First-principles data

At the PBEsol on HSE06 geometries level, the H interstitial paired with the Sn vacancy in cassiterite (SnO₂) (charge -2, spin 1/2, about C1 symmetry, nucleus: Sn with 6 O at 1.95 to 2.09 Å, 4.74 Å from the atom with the most spin) (remark: the isotropic part lacks core polarization) shows an isotropic ¹¹⁹Sn hyperfine coupling constant A_iso of 30.8 MHz and an axial component b of the tin-119 hyperfine tensor (A∥ = A_iso + 2b) of -1.82 MHz. At the DD-PBE0 on HSE06 geometries level, the H interstitial paired with Si-site Sn in quartz (SiO₂) (P3₂21, #154) (charge 0, spin 1/2, about C1 symmetry, nucleus: Sn with 3 O at 1.94 to 2.01 Å, part of the defect and with the most spin) (remark: the isotropic part lacks core polarization) shows an isotropic ¹¹⁹Sn hyperfine coupling constant A_iso of -14868 MHz and an axial component b of the tin-119 hyperfine tensor (A∥ = A_iso + 2b) of -299 MHz.